Computed values

Calculations on Ca3Co2Si4O14 in Cm with r²SCAN+U yield a pressure coefficient of the band gap dE_g/dP of 17.7 meV/GPa, a calculated bandgap volume deformation potential α_V of -1.34 eV, a calculated logarithmic volume derivative of the minimum direct bandgap of -1.49 eV, a volume scaling exponent of the magnetic moment of 0.01 and a bulk modulus of elasticity of 75.5 GPa. With r²SCAN+rVV10, we obtain for triclinic thallium antimony sulfide a pressure coefficient of the band gap dE_g/dP of -162 meV/GPa, a calculated bandgap volume deformation potential α_V of 4.16 eV, a calculated logarithmic volume derivative of the minimum direct bandgap of 3.95 eV and a bulk modulus of elasticity of 25.6 GPa.